{"compound": "ScCr2Nb3N6 (scandium chromium niobium nitride)", "space_group": "P63/mcm, No. 193", "method": "r²SCAN", "ρ [g/cm³]": 6.98, "energy above the convex hull of competing phases [meV per atom]": 12, "atomisation energy per atom [eV/atom]": 6.27, "DOS(E_F) [per eV per atom]": 0.03}
{"compound": "Mg2SiO4", "space_group": "I-42d, No. 122", "system": "(001) face", "method": "r²SCAN", "surface formation energy [J/m²]": 1.32}
{"compound": "CuAuGeSe3", "space_group": "Pca21", "method": "r2SCAN+rVV10", "magnetization M [μ_B/atom]": 0.00}
{"compound": "Cr2ThO4", "space_group": "I41/a", "method": "r2SCAN+U", "ρ [g/cm³]": 7.61, "energy above the convex hull of competing phases [meV per atom]": 110}
{"compound": "SbSiSe4", "space_group": "P-1, No. 2", "system": "non-spin-polarized", "method": "r2SCAN+rVV10", "formation energy per atom [eV/atom]": -0.33}
{"compound": "Th-V-Mn compound Th2VMn3", "space_group": "P63/mmc, No. 194", "method": "r2SCAN+rVV10", "magnetization M [μ_B/atom]": 0.00}
{"compound": "Ba5Tc6O18 (barium technetium oxide)", "space_group": "P-6m2, No. 187", "method": "r²SCAN", "ρ [g/cm³]": 6.53, "energy above the convex hull of competing phases [meV per atom]": 38, "atomisation energy per atom [eV/atom]": 5.68, "DOS(E_F) [per eV per atom]": 0.15}
{"compound": "Cu3VS3 (copper vanadium sulfide)", "space_group": "P1, No. 1", "method": "r2SCAN+rVV10", "cell volume per atom [A^3/atom]": 15.8}
{"compound": "ScNbFe2SiP", "space_group": "P4/nmm, No. 129", "system": "double counting: fixed, bands: r2scan, kelvin: 600", "method": "r2SCAN+DMFT at 600 K with a fixed double counting", "DMFT magnetic-ion character of the band-edge states (lesser of the two edge values, 0 if there is no gap or a broad band defines it) [%]": 0.00}
{"compound": "Fe2NiGa", "space_group": "P4/nmm", "method": "r²SCAN", "formation energy per atom [eV/atom]": -0.21}
{"compound": "Ni3RuSb3 (nickel ruthenium antimonide)", "space_group": "Cmcm, No. 63", "method": "r2SCAN+rVV10", "maximum on-site magnetic moment [Bohr magnetons]": 0.61, "spontaneous magnetization [T]": 0.00, "magnitude of the spin polarisation P at the Fermi energy [%]": 0.00, "energy change from FM to the most stable non-FM ordering [meV per magnetic atom]": -5}
{"compound": "Ca2(BO3)F", "space_group": "Pnma, No. 62", "method": "HSE06", "computed lowest direct bandgap [eV]": 6.09}